Calculated properties

Within r²SCAN, La₂Rh₂Pd₄B (#123) is found to have an electrons per atom (filled shells, Pd 4d) of 9.3, a band centre from the Fermi level (filled shells, Pd 4d) of -2.84 eV, an electrons per atom (filled shells, B 2p) of 2.3 and a band centre from the Fermi level (filled shells, B 2p) of -4.26 eV.